Within harmonic transition-state theory on rev-vdW-DF2, the reaction Si2H6* → 2 SiH3* on Ni-terminated δ-Ni2Si(100) (axes b < a < c) precovered with 2.9 PF3 per nm² (slab area 1.05 × 10⁻¹⁴ cm² per cell) (remark: this method missed its lab check on clean surfaces' barriers; the layer rearranges into a higher form than its reference, and a lower one may exist; the barrier may be too high, as the path starts above the reactants' lowest state; the saddle has no imaginary mode on a rigid slab; the barrier may be too low, as DFT didn't follow the whole path; an earlier saddle may be higher) is found to have a log₁₀(k_−1/s⁻¹), reverse step, per site with θ = 1 for each reacting adsorbate, T = 300 °C of 0.6.
Within RPBE on r2SCAN+rVV10 geometries, a short-circuited RuAl(110)/Hf<sub>0.5</sub>Zr<sub>0.5</sub>O<sub>2</sub>(001)/RuAl(110) capacitor with a ferroelectric Pca2_1 film (8 cation monolayers, ordered alloy, CsCl-type RuAl adapted to the film's in-plane lattice, sharp single-domain model, polarization taken relative to cubic fluorite, top interface with 1/2 additional H per outermost cation, polarization pointing from the top interface toward the bottom) (remark: not checked against measurements) is found to have an n-type Schottky barrier shift at the top interface with respect to the stoichiometric case of -0.14 eV.
Within DFT (PBEsol), Ge diffusion along the Σ7 (21-30)[0001] symmetric tilt grain boundary in hcp Ru (remark: the same calculation in r2SCAN missed its lab check) is found to have a Q = E<sub>f</sub> + E<sub>m</sub> along [0001] (E<sub>f</sub> = 0 if no defect must form) of 2.49 eV and a Q = E<sub>f</sub> + E<sub>m</sub> along [4-510] (E<sub>f</sub> = 0 if no defect must form) of 3.72 eV.
Ca-doped GaAs (F-43m, 3.4×10²⁰ cm⁻³, 1.56% of Ga sites substituted) (periodic dopants in charge state q = 0, undoped lattice parameters from r2SCAN, w/o SOC) was studied in LAK on r2SCAN geometries (remark: not checked against measurements), where its unfolded spectral weight at the Fermi wave vector k<sub>F</sub> equals 69 %, its Ca character of the band at the Fermi surface equals 3.5 % and its projection of the pristine host band onto the atom the dopant replaces, at the Fermi surface equals 0.4 %.
Within r2SCAN-D4//ωB97X-D3(BJ), the silyl-transfer reaction VCl<sub>4</sub> + SiH<sub>2</sub>Cl<sub>2</sub> → V(SiHCl<sub>2</sub>)Cl<sub>3</sub> + HCl in the gas phase (remark: not checked against measurements) is found to have a molar reaction enthalpy Δ<sub>r</sub>H at T = 298 K of 121.5 kJ/mol.
An In atom (bonded to 5 O; 2.28 Å from the defect) at an O vacancy (charge +2; the missing O was bonded to 4 In and 1 Zn; nearest metals In at 2.3 Å, In at 2.3 Å, Zn at 2.4 Å, In at 2.4 Å and In at 2.5 Å) in indium zinc oxide (amorphous, 2 In per 1 Zn) was studied in LAK on r2SCAN geometries (remark: such values missed their lab check, which had only other elements; a learned potential made the glass), where its ¹¹⁵In NMR quadrupolar coupling parameter C_Q equals 117 MHz.
ZnO (P63mc) at a doping level of 1.2×10²¹ cm⁻³ (2.78% substitution of Zn by As) (supercell with periodic neutral dopants, lattice constants from r2SCAN for the undoped host, m site, no spin-orbit) was studied in DFT (r2SCAN) (remark: the same calculation in HSE06 missed its lab check; another form is close in energy, and other methods may prefer it), where its Drude effective mass in the c direction of the dopant-free host with the same number of electrons in rigid bands equals 0.457 m₀ and its m<sub>opt</sub>,⊥c (undoped host, RBA, matched electron concentration) equals 0.477 m₀.
A C atom (bonded to O and W; one of 6 alike) of intact adsorbed W(CO)6 on hydroxylated monoclinic ZrO<sub>2</sub> (-111) facet with 4.5 μ-OH groups per nm² (adsorbed at a surface density of 0.75 × 10¹⁴ per cm²) was studied in PBEsol ΔSCF on r2SCAN+rVV10 geometries (remark: its lab check passed, but had no case like this; less sure, as electrons probably drifted into a level that the hole pulls down), where its E<sub>B</sub>(C 1s) (adsorbate-free surface E<sub>vac</sub> = 0, calibrated to one experimental line) equals 292.70 eV.
Within HISS, a Sb substitutional on La in A-lanthanum(III) oxide (spin magnetic moments of 1 and 0 μB in charge states +1 and 0, respectively) (remark: one charge is never the lowest (negative U); such values missed their lab check) is found to have a photoluminescence linewidth at 0 K for recombination of a conduction-band electron with the defect in charge state +1 of 0.57 eV.
Al on Si's site next to Ti on Hf's site in HfSiO4 in I41/amd (charge +1, spin 1, about C1 symmetry, nucleus: Si with 4 O at 1.60 to 1.65 Å, 3.47 Å from the atom with the most spin) was studied in hybrid DFT (HSE06) (remark: the isotropic part lacks core polarization), where its ²⁹Si principal hyperfine coupling constant (smallest in magnitude) equals 6.98 MHz, its median-magnitude eigenvalue of A(²⁹Si) equals 7.19 MHz and its ²⁹Si principal hyperfine coupling constant of largest magnitude equals 7.92 MHz.
Cr on Ni's site in NiSi2 in Fm-3m was studied in PBEsol on r2SCAN geometries (remark: not checked against measurements), where its dissolution energy of Cr with elemental bulk Cr and Ni as reference states equals 0.60 eV.
Within r2SCAN with a full core hole, an O atom (neighbours Zn at 1.89 Å (which has 4 O), In at 2.03 Å (5 O), In at 2.12 Å (5 O)) in In-Ga-Zn oxide (amorphous, 3:1:1 metal atomic ratio) (quenched structure 5, no defects, broadening of 1 eV, energy axis shifted so the ZnO peak matches experiment) (remark: such values missed their lab check; a learned potential made the glass) is found to have an O K-edge onset energy (σ = 0.25 Mb) of 531.24 eV, a centroid energy of the O K-edge absorption spectrum between 528 and 548 eV of 538.43 eV, a position of the 1st of 3 absorption peaks at the O K edge of 532.8 eV, an energy position of oxygen K-edge XANES peak 2 of 3 of 535.0 eV and an O K-edge photoabsorption peak location (no. 3 of 3) of 537.5 eV.